First-principles data

| Compound | Case | Method | Remark | CQ(²⁵Mg) [MHz] | Voronoi atomic spin population ρ [electrons] |
|---|---|---|---|---|---|
| rock salt MgO | vacancy on the Mg sublattice complexed with Sc on the Mg site, charge +1, spin 1, about C2v symmetry, nucleus: Mg with 6 O at 2.00 to 2.23 Å, 2.23 Å from the atom with the most spin, mean of 2 alike | PBEsol on HSE06 geometries | HSE06, which gave the structure, may spread the hole too far | 2.21 | 0.005 |